DFT results

We ran harmonic transition-state theory on optB88-vdW//rev-vdW-DF2 on the reaction Ru(cyclo[CCHCHCHCHCH])* → Ru* + cyclo[CCHCHCHCHCH]* on Ru(10-11) (remark: the same calculation in rev-vdW-DF2 missed its lab check on barriers) and found that its log₁₀ of the forward rate constant kf (s⁻¹) at 200 °C is 8.2, its log₁₀ of the forward rate constant kf (s⁻¹) at 300 °C is 9.1, its log₁₀ of the forward rate constant kf (s⁻¹) at 400 °C is 9.7 and its log10 of the reverse rate constant in s⁻¹ at 300 °C, per site at unit coverages is 7.8.
When ligand dissociation MoO2(acac)* → acac* + MoO2* on the (111) facet of Mo (acac: acetylacetonate) is calculated with harmonic transition-state theory on r²SCAN+rVV10//rev-vdW-DF2 (remark: the same calculation in rev-vdW-DF2 missed its lab check on barriers; an earlier saddle may be higher; no saddle, and the path may rise further), the log₁₀ of the forward rate constant kf (s⁻¹) at 200 °C is 6.5, the log₁₀ of the forward rate constant kf (s⁻¹) at 300 °C is 7.6, the log₁₀ of the forward rate constant kf (s⁻¹) at 400 °C is 8.5 and the log10 of the reverse rate constant in s⁻¹ at 300 °C, per site at unit coverages is 2.0.